Computed values

1. Sn₄Cu₂NbHf (P4mm): r2SCAN meta-GGA volume 19.2 Å³ per atom
2. Au₃CuSc₂ (P4mm): r2SCAN meta-GGA volume 17.5 Å³ per atom
3. AgZrLa₂ (P4/mmm): r2SCAN meta-GGA volume 28.7 Å³ per atom
4. CrCa₂NaCl₈ (P2/m): r2SCAN+U+rVV10 volume 24.7 Å³ per atom
5. Li4TiSnO6 (C2): r2SCAN meta-GGA volume 9.4 Å³ per atom
6. La5As4Br (I4/m): r2SCAN+rVV10 volume 29.2 Å³ per atom
7. BiK₄F (Cmcm): r2SCAN+rVV10 volume 33.2 Å³ per atom
8. AlSr₃ (Cmcm): r2SCAN meta-GGA volume 43.9 Å³ per atom